Calculated properties

WRuO5 (space group Pmma, orthorhombic) by PBEsol+DMFT -> largest paramagnetic-state d-shell local moment at long times 0.239 Bohr magnetons, highest instantaneous on-site magnetic moment of the d electrons 1.554 Bohr magnetons, quasiparticle mass enhancement factor m*/mb 1.230
Al3Fe5 (space group Im-3m, cubic), silicon dopant on an aluminum site, substituted fraction x = 1/12 by PBEsol+DMFT -> largest paramagnetic-state d-shell local moment at long times 2.115 Bohr magnetons, highest instantaneous on-site magnetic moment of the d electrons 2.471 Bohr magnetons
Co7Ti2(001) slab (space group Fmmm, orthorhombic), 5.8 Å thick film by PBEsol+DMFT -> largest paramagnetic-state d-shell local moment at long times 0.755 Bohr magnetons, highest instantaneous on-site magnetic moment of the d electrons 1.636 Bohr magnetons, quasiparticle mass enhancement factor m*/mb 2.026
NiIr2Fe(100) slab (space group I-4m2, tetragonal), 3.6 Å thick film by PBEsol+DMFT -> largest paramagnetic-state d-shell local moment at long times 2.733 Bohr magnetons, highest instantaneous on-site magnetic moment of the d electrons 2.904 Bohr magnetons
CrAg2Br6 (space group R-3, rhombohedral), 2D sheet, 2-layer stack by PBEsol+DMFT -> largest paramagnetic-state d-shell local moment at long times 3.220 Bohr magnetons, highest instantaneous on-site magnetic moment of the d electrons 3.415 Bohr magnetons
distrontium cuprate (Sr2CuO3) (space group Immm, orthorhombic) by PBEsol+DMFT -> largest paramagnetic-state d-shell local moment at long times 0.141 Bohr magnetons, highest instantaneous on-site magnetic moment of the d electrons 0.759 Bohr magnetons
TiSn2Te6 (space group P-31m, trigonal) by PBEsol+DMFT -> largest paramagnetic-state d-shell local moment at long times 0.273 Bohr magnetons, highest instantaneous on-site magnetic moment of the d electrons 1.592 Bohr magnetons, quasiparticle mass enhancement factor m*/mb 1.078
NiCuTl2F6 (space group P4/mmm, tetragonal), lead dopant on a thallium site, substituted fraction x = 1/6 by PBEsol+DMFT (remark: not the ground state; doubtful: the run may have ended in a false, metastable or unconverged electronic or spin state) -> largest paramagnetic-state d-shell local moment at long times 1.930 Bohr magnetons, highest instantaneous on-site magnetic moment of the d electrons 1.949 Bohr magnetons